Simulation summary

r²SCAN gives LaGeN2F (Cmcm, orthorhombic) a static dielectric constant of 19. GGA-PBEsol predicts that LiAg2NbSe2S2 (P2, monoclinic) has a static dielectric constant of 5. GGA-PBEsol predicts that SrMgNI (P-6m2) has a static dielectric constant of 15. BLYP gives Rb2Mg2PSb (P4mm, tetragonal) (remark: doubtful) a static dielectric constant of 14. r²SCAN gives LiIrTe2 (R-3m, rhombohedral) (remark: doubtful: two programs disagree under PBEsol) a static dielectric constant of 62. r²SCAN gives AlScN2 (C2/m) (+1.5% biaxial strain in the (100) plane) a static dielectric constant of 64. GGA-PBEsol gives cubic magnesium peroxide (biaxial ε∥ = -1%, (001) plane) a static dielectric constant of 6. r²SCAN predicts that Ga3GeCN3 (Pm, monoclinic) (external pressure of 4.5 GPa) has a static dielectric constant of 10. GGA-PBEsol predicts that MgZn2Sc2O6 (R3m, rhombohedral) (lattice parameters set to MgZn2In2O6 values) has a static dielectric constant of 20. GGA-PBEsol predicts that cubic perovskite CsYbCl3 (Pm-3m, cubic) (under uniaxial strain of +1.6% in the [110] direction) has a static dielectric constant of 10. r²SCAN gives Rb2NaRhH6 (P-3m1, trigonal) a static dielectric constant of 6. GGA-PBEsol predicts that AlB2N2P (I-4m2, tetragonal) (remark: doubtful) has a static dielectric constant of 11. GGA-PBEsol gives Li3ClI2 (Imm2, orthorhombic) (biaxial ε∥ = +1.5%, (001) plane) a static dielectric constant of 5. r²SCAN predicts that Ba2Mg2SeS3 (Pmm2) (-1% uniaxial strain along [001]) has a static dielectric constant of 13. r²SCAN predicts that CsYHgF6 (P312, trigonal) (under uniaxial strain of +2% in the [0001] direction) has a static dielectric constant of 7. r2SCAN+D4 gives MgK2ZnH2F4 (I4/mmm) a static dielectric constant of 9. r2SCAN+D4 gives LiLuC2O6 (R-3, rhombohedral) (under uniaxial strain of +2.4% in the [0001] direction) a static dielectric constant of 11. GGA-PBEsol predicts that SrIn2PbCl6 (R3) (on the lattice of CaIn2PbCl6) has a static dielectric constant of 13. r²SCAN predicts that AlLuO3 (P-6m2, hexagonal) has a static dielectric constant of 10. In the lab, AlLuO3 (orthorhombic, Pnma) shows a static permittivity of 12 (film, accumulation capacitance). r²SCAN gives LiYSTe (P3m1, trigonal) a static dielectric constant of 11. GGA-PBEsol predicts that germanium disulfide (Fdd2, orthorhombic) (shear strain of +3% between the [001] and [010] directions) has a static dielectric constant of 7. GGA-PBEsol gives BaPtO3 (C2/m) a static dielectric constant of 17. GGA-PBEsol predicts that YCuSSe (Cmm2) (remark: doubtful) has a static dielectric constant of 22. GGA-PBEsol gives Sr2GaSbO6 (I4/m, tetragonal) a static dielectric constant of 19. Measurements on Sr2GaSbO6 (tetragonal) find a static permittivity of 12.7 (at 1 MHz).